DFT results

Sr2Ge3Al5 [P-4m2]; PBEsol; lowest Γ-point phonon frequency excluding acoustic modes (imaginary reported as negative): 57.94 cm^-1; phonon resistivity ρph perpendicular to c at T = 300 K: 30.48 μΩ cm; ρph(300 K) along c: 159.0 μΩ cm; total EPC strength λ: 0.924; average distance an electron travels between collisions at 300 K: 3.919 nm
VO [P4/nmm], +1.5% shear strain between [100] and [001]; PBEsol (remark: without LO-TO splitting); maximum zone-center phonon frequency (no LO-TO splitting): 489 cm^-1
Rb2NaIrO6 [Fm-3m]; vdW-DF-cx; volume per atom: 15.1 Å^3/atom
GaAlN2 [Pmmn], -3% (100) biaxial strain; vdW-DF-C09; E_strain: 31.77 meV/atom; mean biaxial stress (tension positive): -19.57 GPa